DFT results

| crystal | symmetry | theory | remark | N(E) within ~0.2 eV of E_F [states/eV per atom] | Voigt–Reuss–Hill shear modulus [GPa] | isotropic Young's modulus in the Voigt–Reuss–Hill (VRH) scheme [GPa] | ν (Hill average) | empirical-model Hv [GPa] | polycrystalline longitudinal sound velocity [km/s] |
|---|---|---|---|---|---|---|---|---|---|
| SnSi5C2 | Amm2 | GFN1-xTB (tight binding) | doubtful: it relaxed to a cell whose proportions differ from the given one's by over 8% | 0.326 | 62.58 | 162.2 | 0.296 | 9.449 | 7.650 |